Simulation summary

La₃CuGeS₇ (space group P6₃), point defect Ag(Cu), 1 of 4 replaced / r2SCAN meta-GGA / a 10.40 Å / lattice parameter c 5.903 Å / doped-site bond distance d_avg, averaged over the 3 nearest neighbours 2.445 Å / ΔV/V (per-atom volumes) 0.462 %